Crystal, Case, Method, Remark, Change in the same atom's Hf 4f binding energy on introducing the defect [eV], Initial-state contribution to the Hf 4f core-level shift relative to the same atom without the defect [eV], Final-state term of ΔE_B(Hf 4f) relative to the same atom in the defect-free model [eV]
amorphous Hf0.5Zr0.5O2 on amorphous SiO2, Hf atom (bonded to 6 O at 1.96 to 2.62 Å; 4.6 Å from the defect's centre; 1.7 Å into the amorphous Hf0.5Zr0.5O2 from the interface) at interstitial H (charge +1; 1.7 Å into the amorphous SiO2 from the interface) in a stack, PBEsol ΔSCF on HSE06 geometries, atoms' shifts narrowly missed their lab check; one small model of the interface; the frozen core made Hf's shifts 21% too large in test molecules, 0.28, 0.30, -0.02